Computed values

When P63mc 4H-SiC with 2.78% Ti occupancy of the C sublattice (1.3×10²¹ cm⁻³) (uncharged dopants in a regular array, each on a quasi-cubic site next to 4 silicon atoms, r2SCAN lattice as before doping, mirror-only site symmetry, SOC ignored) is calculated with DFT-r2SCAN (remark: not checked against measurements), the theoretical band center of the second-lowest in-gap dopant band relative to E_VBM is 1.30 eV, the theoretical E − EV at the bottom of the second-lowest in-gap impurity band is 1.19 eV, the theoretical E_top of the second-lowest in-gap impurity band − E_VBM is 1.41 eV, the electron occupancy of the next-to-lowest impurity band in the gap is 100 %, the Ti site projection of the second-lowest in-gap defect band is 47 % and the fraction on the neighbours of Ti of the second-lowest impurity band in the gap is 22 %. When AlN:P (P63mc, [P] = 1.3×10²¹ cm⁻³, 2.78% of N sites) (periodically repeated neutral dopants, lattice constants fixed at the undoped r2SCAN values, no SOC) is calculated with HSE06 on r2SCAN geometries (remark: not checked against measurements; the valence band edge is ill-defined), the theoretical band center of the second-lowest in-gap dopant band relative to E_VBM is 0.71 eV, the theoretical E − EV at the bottom of the second-lowest in-gap impurity band is 0.60 eV, the theoretical E_top of the second-lowest in-gap impurity band − E_VBM is 0.85 eV, the electron occupancy of the next-to-lowest impurity band in the gap is 100 %, the P site projection of the second-lowest in-gap defect band is 37 % and the fraction on the neighbours of P of the second-lowest impurity band in the gap is 14 %. We ran LAK on r2SCAN+rVV10 geometries on Mo-site-doped 2H-MoSe₂ (P63/mmc) with an atomic ratio Ru/(Mo + Ru) of 4.17% (6.7×10²⁰ cm⁻³) (bulk layered, fixed cell of the undoped crystal (r2SCAN+rVV10), periodic neutral dopants, C2v site, SOC excluded) (remark: not checked against measurements; another form is close in energy, and other methods may prefer it) and found that its theoretical band center of the second-lowest in-gap dopant band relative to E_VBM is 1.06 eV, its theoretical E − EV at the bottom of the second-lowest in-gap impurity band is 0.93 eV, its theoretical E_top of the second-lowest in-gap impurity band − E_VBM is 1.13 eV, its electron occupancy of the next-to-lowest impurity band in the gap is 0.0 %, its Ru site projection of the second-lowest in-gap defect band is 24 % and its fraction on the neighbours of Ru of the second-lowest impurity band in the gap is 12 %.